DFT results

- ScZrBi (I4/mmm): r2SCAN mean density of states in a window of roughly ±0.2 eV centred on E_F 1.012 states/eV per atom
- Nb-Cu compound Nb2Cu (No. 194): PBEsol mean density of states in a window of roughly ±0.2 eV centred on E_F 0.909 states/eV per atom
- RuPt3 (P4/nmm): revTPSS mean density of states in a window of roughly ±0.2 eV centred on E_F 1.298 states/eV per atom
- ruthenium germanide Ru8Ge (No. 139): r2SCAN mean density of states in a window of roughly ±0.2 eV centred on E_F 0.815 states/eV per atom
- Mn-Fe-Co-Ni compound MnFeCoNi5 (No. 38): r2SCAN mean density of states in a window of roughly ±0.2 eV centred on E_F 0.526 states/eV per atom, Voigt–Reuss–Hill shear modulus 87.26 GPa, isotropic Young's modulus in the Voigt–Reuss–Hill (VRH) scheme 227.4 GPa, maximum local spin moment 3.571 μB, polycrystalline Poisson's ratio ν (Hill average) 0.303, longitudinal acoustic velocity (polycrystalline average) 5.953 km/s
- Ag5Al2 (I4/mmm): HSE03 mean density of states in a window of roughly ±0.2 eV centred on E_F 0.216 states/eV per atom
- Cu-Ni-Au-In compound CuNi2AuIn2 (No. 65): r2SCAN mean density of states in a window of roughly ±0.2 eV centred on E_F 0.572 states/eV per atom
- Nb-Ir-Co compound NbIr2Co (No. 40): PBEsol mean density of states in a window of roughly ±0.2 eV centred on E_F 0.587 states/eV per atom, Voigt–Reuss–Hill shear modulus 169.2 GPa, isotropic Young's modulus in the Voigt–Reuss–Hill (VRH) scheme 430.4 GPa, polycrystalline Poisson's ratio ν (Hill average) 0.272, longitudinal acoustic velocity (polycrystalline average) 5.777 km/s, transverse acoustic velocity v_T in polycrystalline form 3.234 km/s
- ordered PtTe0.5Se0.5 (No. 123): r2SCAN mean density of states in a window of roughly ±0.2 eV centred on E_F 0.496 states/eV per atom, average v_F 11.20 10⁵ m/s
- Au-Ag-Bi compound Au2Ag6Bi (No. 71), at 6 GPa: r2SCAN+SOC (remark: doubtful: the k-mesh, or the interpolation on it, may be too coarse) mean density of states in a window of roughly ±0.2 eV centred on E_F 0.234 states/eV per atom
- Sc-Ta-Ga compound ScTa2Ga4 (No. 139), -0.75% biaxial strain in the (001) plane: HSE06 mean density of states in a window of roughly ±0.2 eV centred on E_F 0.281 states/eV per atom, E(ε) − E(0) 1.931 meV/atom, mean biaxial stress (tension positive) -2.357 GPa
- Ba-Au-Al compound BaAu2Al2 (No. 129), at 1 GPa: r2SCAN mean density of states in a window of roughly ±0.2 eV centred on E_F 0.569 states/eV per atom
- Co-Ni-Cu-Al compound CoNiCu4Al4 (No. 8), +1% uniaxial strain along [001]: MS1 mean density of states in a window of roughly ±0.2 eV centred on E_F 0.500 states/eV per atom
- Mn-Ru-Al compound MnRu2Al3 (No. 123): HSE06 mean density of states in a window of roughly ±0.2 eV centred on E_F 0.323 states/eV per atom, spin polarization near the Fermi level -45.44 %, maximum local spin moment 4.004 μB
- dysprosium iron boride DyFe3B2 (No. 191): HSE06 mean density of states in a window of roughly ±0.2 eV centred on E_F 0.268 states/eV per atom, spin polarization near the Fermi level 24.33 %, maximum local spin moment 4.801 μB
- iron manganese oxide FeMnO3 (No. 11): PBEsol+SOC mean density of states in a window of roughly ±0.2 eV centred on E_F 0.374 states/eV per atom, maximum local spin moment 3.630 μB, max. abs. orbital moment on a single atom 0.049 μB
- Mo-Cr-Al-Ga compound MoCr5AlGa (No. 25), +2.4% biaxial strain in the (001) plane: GAM mean density of states in a window of roughly ±0.2 eV centred on E_F 0.679 states/eV per atom
- hafnium tungsten titanium silicide HfWTi2Si4 (No. 25), at 6 GPa: PBEsol mean density of states in a window of roughly ±0.2 eV centred on E_F 0.448 states/eV per atom
- Mo3Co2NiSi3 (P3m1), +2% uniaxial strain along [1-100]: WC mean density of states in a window of roughly ±0.2 eV centred on E_F 0.587 states/eV per atom
- strontium molybdenum rhodium oxide Sr2MoRhO6 (No. 148): mBEEF mean density of states in a window of roughly ±0.2 eV centred on E_F 0.398 states/eV per atom
- zirconium nickel germanide ZrNi2Ge (No. 194), +2.4% biaxial strain in the (0001) plane: LDA mean density of states in a window of roughly ±0.2 eV centred on E_F 0.663 states/eV per atom
- calcium copper aluminum germanide Ca2Cu3AlGe4 (No. 115): PBEsol mean density of states in a window of roughly ±0.2 eV centred on E_F 0.258 states/eV per atom
- Zr-Ir-Au compound ZrIr2Au (No. 123): LDA mean density of states in a window of roughly ±0.2 eV centred on E_F 0.714 states/eV per atom, average v_F 3.571 10⁵ m/s
- TiPdAu (I4mm): r2SCAN+rVV10 mean density of states in a window of roughly ±0.2 eV centred on E_F 0.460 states/eV per atom, average v_F 4.074 10⁵ m/s